dielectric-dependent PBE0 predicts that 4H-SiC covered by a-Sc<sub>0.7</sub>Mg<sub>0.3</sub>O<sub>1.35</sub> (remark: a learned potential made the glass) has a calculated insulator gap of 5.845 eV.
HSE06+SOC predicts that AlP0.0625Sb0.9375/Al0.375Ga0.625Sb on GaSb(110) has an electron barrier from the first layer into the second of -0.082 eV, a hole barrier from the first layer into the second of -0.338 eV, a calculated first layer's gap of 1.468 eV and a calculated second layer's gap of 1.047 eV.
HSE06+SOC predicts that the Al<sub>0.75</sub>In<sub>0.25</sub>N/gallium nitride heterojunction, strained to GaN (10−10) (remark: this method failed a lab check: barrier for holes) has a hole barrier from the first layer into the second of -0.286 eV.
DFT-r2SCAN predicts that P_Si at the IrSi(001)/Si(111) interface (0.65×10¹⁴ per cm²) (remark: an idealized interface; this method failed its lab check) has a shift of the electron barrier (doped less clean) of -0.25 eV.
r2SCAN+rVV10 gives a tetragonal tellurium dioxide (101)/cubic silver(111) stack (remark: an idealized interface; this method failed its lab check) an inverse interface capacitance with relaxed ions of -1.0 m²/F and an added equivalent oxide thickness with relaxed ions of -0.3 Å.
r2SCAN+rVV10 gives Im-3m Fe(110) on I4/mmm TiH2(101) a work of separation of 3.37 J/m², a shortest distance across of 1.76 Å and a contact potential of 0.93 eV.
r2SCAN with HSE06's opening gives amorphous SiO<sub>2</sub>/predominantly crystalline HfO<sub>2</sub> with an oxide layer of 50% boron and 50% magnesium (remark: a learned potential made the glass) a calculated slab gap of 4.921 eV.
r2SCAN+rVV10 gives P42/nmc HfO2(100), distorted by relaxation, on monolayer InSe (remark: this method missed its lab check) a static permittivity of the film's bulk crystal along the normal of 89.9 and an electronic permittivity of the film's bulk crystal along the normal of 4.92.
r2SCAN with hybrid band edges gives 4H-SiC covered by a-Nb<sub>0.9</sub>Ga<sub>0.1</sub>O<sub>2.4</sub> (remark: a learned potential made the glass) a hole barrier of 2.453 eV.
DFT-r2SCAN predicts that a film of Nb<sub>4</sub>N<sub>5</sub> on AlGaN<sub>2</sub>(0001) has an interface energy of 1.08 J/m².
r2SCAN+rVV10 with HSE06 band edges predicts that 1L platinum disulfide on a titanium ditelluride electrode (remark: this method failed a lab check: a barrier's change between two contacts, against spectra) has an electron barrier of 0.777 eV and a hole barrier of 1.874 eV.
r2SCAN+rVV10 with HSE06 band edges predicts that rhombohedral Bi<sub>4</sub>Se<sub>3</sub>(0001)/orthorhombic calcium orthostannate (010) (remark: this method failed a lab check: a barrier's change between two metals on one substrate) has an electron barrier of 1.66 eV and a hole barrier of 2.82 eV.
Experiment gives Sb on GaSb a Schottky barrier for electrons of 0.42 eV (300 K, n-type, highest reported value). r2SCAN with HSE06 band edges gives a film of antimony on gallium antimonide (001) (remark: this method failed a lab check: a barrier's change between two contacts on one III–V crystal; this method failed a lab check: a barrier's change between two nitrides or other such compounds on Si or Ge) an electron barrier of 0.24 eV and a hole barrier of 0.30 eV.
a dielectric-dependent hybrid+SOC gives Ba0.5Pb0.5SnO3/BaTiO3 on KTaO3(001) a hole barrier from the first layer into the second of 0.033 eV, a calculated first layer's gap of 3.159 eV and a calculated second layer's gap of 3.197 eV.
r2SCAN+rVV10 with HSE06 band edges gives the indium monoselenide (0001) [P6<sub>3</sub>/mmc]/orthorhombic cesium peroxide (011) heterojunction a valence offset (film less substrate) of -0.78 eV and a conduction offset (film less substrate) of -2.89 eV.
DFT-r2SCAN gives GdSi2 on Si(110), with segregated Pt an interface energy of 0.17 J/m².
r2SCAN+rVV10 predicts that a tetragonal titanium hydride (101)/hafnium oxide (001) [Pbca] stack (remark: this method failed a lab check: work of separation) has a work of separation of 1.57 J/m².
r2SCAN+rVV10 predicts that Pm-3m YPt3(110) on F-43m InSb(110) (remark: this method failed a lab check: work of separation) has a work of separation of 2.71 J/m².
r2SCAN with HSE06's opening predicts that amorphous SiO<sub>2</sub>/predominantly crystalline HfO<sub>2</sub> with an oxide layer of 75% tantalum and 25% gadolinium (remark: a learned potential made the glass; 4f levels left out) has a calculated slab gap of 4.791 eV.
DFT-r2SCAN predicts that a film of Ru<sub>3</sub>Lu on a-ZrO<sub>2</sub> (remark: a learned potential made the glass) has a work function of the parted electrode of 3.364 eV and a unrelaxed work of separation of 3.449 J/m².
r2SCAN+rVV10 gives an orthorhombic LaAsTe(001)/tetragonal magnesium silicon arsenide (110) stack a work of separation of 0.78 J/m², a shortest distance across of 2.64 Å and an interface dipole of -0.75 eV.
r2SCAN with HSE06 band edges predicts that PtAl2 on AlN(0001) (remark: this method failed its lab check) has an electron barrier of 2.93 eV and a hole barrier of 2.68 eV.
HSE06+SOC gives InAs0.375P0.625/In0.75Al0.25As on In0.75Al0.25As(001) an electron barrier from the first layer into the second of 0.043 eV, a hole barrier from the first layer into the second of -0.102 eV, a calculated first layer's gap of 0.910 eV and a calculated second layer's gap of 0.851 eV.
DFT-r2SCAN predicts that Ge_Si at the ZrSi(001)/Si(111) interface (1.95×10¹⁴ per cm²) (remark: the contact is strongly strained; an idealized interface; this method failed its lab check) has a segregation energy (from the interior of Si) of -0.13 eV, a segregation energy (from the interior of ZrSi) of -0.38 eV and a partition energy (inside ZrSi less inside Si) of 0.25 eV.
r2SCAN+rVV10 with HSE06 band edges gives P-4m2 Ga2AsP(001) [zincblende (100)] on I-42d ZnGeP2(100), fit 4 (remark: not checked against measurements) a valence offset (film less substrate) of 0.21 eV and a conduction offset (film less substrate) of 0.11 eV.
r2SCAN+rVV10 with HSE06 band edges gives a vertical tungsten sulfoselenide/tin monosulfide heterostructure of monolayers (remark: this method failed a lab check: barrier for holes) a hole barrier from the lower sheet into the upper of 0.723 eV.
DFT-r2SCAN predicts that a film of erbium on 4H-SiC(0001) has an interface energy of 0.47 J/m².
r2SCAN+rVV10 predicts that a cubic zirconia(111)/rhombohedral NaScO<sub>2</sub>(0001) stack has a work of separation of 0.38 J/m², a shortest distance across of 2.40 Å and an interface dipole of 1.03 eV.
r2SCAN+rVV10 gives a tetragonal NbPd<sub>3</sub>(101)/cubic boron phosphide (110) stack a shortest distance across of 2.20 Å and an interface dipole of -0.84 eV.
DFT-r2SCAN predicts that a film of crystalline NbTc on a-HfO<sub>2</sub>, with 7 O/nm² at the interface (remark: a learned potential made the glass) has a work function of the parted electrode of 5.029 eV and a unrelaxed work of separation of 3.305 J/m².
DFT-r2SCAN gives ScSi(010)/Si(001) junction with Pt replacing Sc at the interface (0.42×10¹⁴ per cm²) (remark: another sort of site lies lower; the Fermi level reaches a band edge; an idealized interface; this method failed its lab check) a shift of the electron barrier (doped less clean) of 0.01 eV.
r2SCAN+rVV10 predicts that a trigonal zirconium disulfide (0001)/trigonal SrGeTeO<sub>6</sub>(0001) stack has a work of separation of 0.31 J/m², a shortest distance across of 3.06 Å and an interface dipole of 0.79 eV.